CaZnF4 (space group Cmc21)
functional: r2SCAN
occupation n_3d per Zn atom: 10
zinc 3d band centre (filled states only, valence band top at zero): -2.95 eV
occupation n_2p per F atom: 5.8
fluorine 2p band centre (filled states only, valence band top at zero): -2.69 eV